Simulation summary

- Si dangling bond (backed by two O and one Si) with P in place of the Si near the interface of SiO2 on Si(111), a-SiO₂ side of interface 1, d = 1.4 Å: HSE06 (remark: one site in one model; this method missed its lab check) A_iso(P3̄1) at the site of maximum spin density, q = -1 103.0 MHz